{"compound": "process e⁻ + NH2OH → NH2⁻ + OH (DEA, gas phase)", "system": "parent molecule: hydroxylamine", "method": "r2SCAN-D4//ωB97X-D3(BJ)", "remark": "not checked against measurements", "thermodynamic energy threshold E_thr at 0 K [eV]": 1.90}
{"compound": "gas-phase ion-pair dissociation e⁻ + BiH3 → BiH2⁺ + H⁻ + e⁻", "method": "B2GP-PLYP-D3(BJ)//ωB97X-D3(BJ)", "remark": "not checked against measurements", "thermodynamic energy threshold E_thr at 0 K [eV]": 10.02}
{"compound": "the gas-phase dissociative electron attachment e⁻ + AsH2(OH) → AsH(OH) + H⁻", "method": "PBE0-D3(BJ)//ωB97X-D3(BJ)", "remark": "not checked against measurements", "thermodynamic energy threshold E_thr at 0 K [eV]": 2.24}
{"compound": "gas-phase electron-impact dissociative ionization e + CCl2Br2 → CCl2Br⁺ + Br + 2e", "method": "B2GP-PLYP-D3(BJ)//ωB97X-D3(BJ)", "remark": "this method's mean absolute error is over its lab check's limit", "thermodynamic energy threshold E_thr at 0 K [eV]": 10.12}
{"compound": "dissociative electron attachment to gas-phase C6HF5 yielding C6F5⁻ + H", "system": "parent molecule: pentafluorobenzene", "method": "B2GP-PLYP-D3(BJ)//ωB97X-D3(BJ)", "remark": "not checked against measurements", "thermodynamic energy threshold E_thr at 0 K [eV]": 1.86}
{"compound": "gas-phase dissociative ionization e⁻ + Mo(NtBu)(OH) → Mo(NtBu) + OH⁺ + 2 e⁻", "method": "ωB97M-V//ωB97X-D3(BJ)", "remark": "not checked against measurements; a ground state's spin is unsure", "thermodynamic energy threshold E_thr at 0 K [eV]": 18.00}
{"compound": "gas-phase ion-pair dissociation e⁻ + YCl2Br → YCl2⁺ + Br⁻ + e⁻", "method": "PBE0-D3(BJ)//ωB97X-D3(BJ)", "remark": "not checked against measurements", "thermodynamic energy threshold E_thr at 0 K [eV]": 7.92}
{"compound": "gas-phase ion-pair formation e⁻ + HfCl3(dmp) → HfCl2(dmp)⁺ + Cl⁻ + e⁻", "system": "dmp: 3-dimethylaminopropyl", "method": "r2SCAN-D4//ωB97X-D3(BJ)", "remark": "not checked against measurements", "thermodynamic energy threshold E_thr at 0 K [eV]": 6.95}
{"compound": "gas-phase dissociative electron attachment e⁻ + MoCpCl2 → MoCpCl⁻ + Cl", "method": "ωB97M-V//ωB97X-D3(BJ)", "remark": "not checked against measurements", "thermodynamic energy threshold E_thr at 0 K [eV]": 2.98}
{"compound": "the gas-phase ion-pair formation e⁻ + TiCpF → TiCp⁺ + F⁻ + e⁻", "method": "B2GP-PLYP-D3(BJ)//ωB97X-D3(BJ)", "remark": "not checked against measurements", "thermodynamic energy threshold E_thr at 0 K [eV]": 8.91}
{"compound": "the gas-phase dissociative electron attachment e⁻ + SiF(OSiH3) → Si(OSiH3) + F⁻", "method": "r2SCAN-D4//ωB97X-D3(BJ)", "remark": "not checked against measurements", "thermodynamic energy threshold E_thr at 0 K [eV]": 3.17}
{"compound": "gas-phase ion-pair dissociation e⁻ + MgH(OH) → Mg(OH)⁺ + H⁻ + e⁻", "method": "PBE0-D3(BJ)//ωB97X-D3(BJ)", "remark": "not checked against measurements", "thermodynamic energy threshold E_thr at 0 K [eV]": 9.75}
{"compound": "gas-phase dissociative ionization e⁻ + AlH2(OEt) → AlH2 + OEt⁺ (rearranged) + 2 e⁻", "method": "ωB97M-V//ωB97X-D3(BJ)", "remark": "not checked against measurements", "thermodynamic energy threshold E_thr at 0 K [eV]": 11.22}
{"compound": "dissociation of an isolated S3 molecule into S2 and S⁻ upon capture of a free electron", "system": "parent molecule: trisulfur", "method": "CCSD(T)//ωB97X-D3(BJ)", "remark": "not checked against measurements; spin-contaminated", "thermodynamic energy threshold E_thr at 0 K [eV]": 0.45}
{"compound": "the gas-phase dissociative ionization e⁻ + MoO2Br2 → MoOBr2⁺ + O + 2 e⁻", "method": "ωB97M-V//ωB97X-D3(BJ)", "remark": "not checked against measurements", "thermodynamic energy threshold E_thr at 0 K [eV]": 14.85}
{"compound": "gas-phase dissociative electron attachment e⁻ + GaMe3(CO) → GaMe2(CO)⁻ + CH3", "method": "B2GP-PLYP-D3(BJ)//ωB97X-D3(BJ)", "remark": "not checked against measurements", "thermodynamic energy threshold E_thr at 0 K [eV]": 2.12}
{"compound": "gas-phase dissociative ionization e⁻ + InCl3(NMe3) → InCl2(NMe3)⁺ + Cl + 2 e⁻", "method": "B2GP-PLYP-D3(BJ)//ωB97X-D3(BJ)", "remark": "not checked against measurements", "thermodynamic energy threshold E_thr at 0 K [eV]": 10.74}
{"compound": "the gas-phase dissociative ionization e⁻ + CHI → CI⁺ + H + 2 e⁻", "method": "r2SCAN-D4//ωB97X-D3(BJ)", "remark": "a ground state's spin is unsure", "thermodynamic energy threshold E_thr at 0 K [eV]": 12.01}
{"compound": "gas-phase dissociative electron attachment e⁻ + GeMe3(OMe) → GeMe3 + OCH3⁻", "method": "r2SCAN-D4//ωB97X-D3(BJ)", "remark": "not checked against measurements", "thermodynamic energy threshold E_thr at 0 K [eV]": 2.36}
{"compound": "gas-phase dissociative electron attachment e⁻ + HfH(vinyl)3 → Hf(vinyl)3⁻ + H", "method": "PBE0-D3(BJ)//ωB97X-D3(BJ)", "remark": "not checked against measurements", "thermodynamic energy threshold E_thr at 0 K [eV]": 2.91}
{"compound": "gas-phase dissociative ionization e⁻ + RhMe(CO)4 → RhMe(CO)3⁺ + CO + 2 e⁻", "method": "PBE0-D3(BJ)//ωB97X-D3(BJ)", "remark": "not checked against measurements", "thermodynamic energy threshold E_thr at 0 K [eV]": 8.89}
{"compound": "gas-phase dissociative electron attachment e⁻ + BMe2(PH3) → BMe(PH3) + CH3⁻", "method": "r2SCAN-D4//ωB97X-D3(BJ)", "remark": "not checked against measurements; a ground state's spin is unsure", "thermodynamic energy threshold E_thr at 0 K [eV]": 3.73}
{"compound": "dissociative (e,2e) reaction of gas-phase Mo(OAc)2 leading to neutral Mo(OAc) and structurally rearranged OAc⁺", "method": "r2SCAN-D4//ωB97X-D3(BJ)", "remark": "not checked against measurements", "thermodynamic energy threshold E_thr at 0 K [eV]": 13.11}
{"compound": "gas-phase dissociative ionization e⁻ + AlMe2(PH3) → AlMe(PH3) + CH3⁺ + 2 e⁻", "method": "CCSD(T)//ωB97X-D3(BJ)", "remark": "not checked against measurements", "thermodynamic energy threshold E_thr at 0 K [eV]": 11.93}
{"compound": "dissociation of an isolated TiF2Cl molecule into TiFCl and F⁻ upon capture of a free electron", "method": "CCSD(T)//ωB97X-D3(BJ)", "remark": "not checked against measurements", "thermodynamic energy threshold E_thr at 0 K [eV]": 3.04}
{"compound": "gas-phase dissociative electron attachment e⁻ + TaF4(NHtBu) → TaF3(NHtBu) + F⁻", "method": "B2GP-PLYP-D3(BJ)//ωB97X-D3(BJ)", "remark": "not checked against measurements", "thermodynamic energy threshold E_thr at 0 K [eV]": 2.86}
{"compound": "dissociative electron capture by gaseous CuCl(C2H4) to form atomic chlorine and Cu(C2H4)⁻ (a loose cluster of fragments)", "method": "B2GP-PLYP-D3(BJ)//ωB97X-D3(BJ)", "remark": "not checked against measurements", "thermodynamic energy threshold E_thr at 0 K [eV]": 4.23}
{"compound": "dissociative electron attachment to gas-phase IrClBr2 yielding IrBr2⁻ + Cl", "method": "r2SCAN-D4//ωB97X-D3(BJ)", "remark": "not checked against measurements", "thermodynamic energy threshold E_thr at 0 K [eV]": -0.16}
{"compound": "gas-phase ion-pair dissociation e⁻ + HfCl3(NH3) → HfCl2(NH3)⁺ + Cl⁻ + e⁻", "method": "ωB97M-V//ωB97X-D3(BJ)", "remark": "not checked against measurements", "thermodynamic energy threshold E_thr at 0 K [eV]": 7.57}
{"compound": "gas-phase electron-impact dissociative ionization e + PbOF → PbF⁺ + O + 2e", "method": "PBE0-D3(BJ)//ωB97X-D3(BJ)", "remark": "not checked against measurements", "thermodynamic energy threshold E_thr at 0 K [eV]": 10.25}
{"compound": "the gas-phase dissociative electron attachment e⁻ + SbH → Sb + H⁻", "method": "r2SCAN-D4//ωB97X-D3(BJ)", "remark": "not checked against measurements", "thermodynamic energy threshold E_thr at 0 K [eV]": 1.85}
{"compound": "the gas-phase dissociative ionization e⁻ + RhCl2(NH2) → RhCl(NH2)⁺ + Cl + 2 e⁻", "method": "r2SCAN-D4//ωB97X-D3(BJ)", "remark": "not checked against measurements; a ground state's spin is unsure", "thermodynamic energy threshold E_thr at 0 K [eV]": 11.61}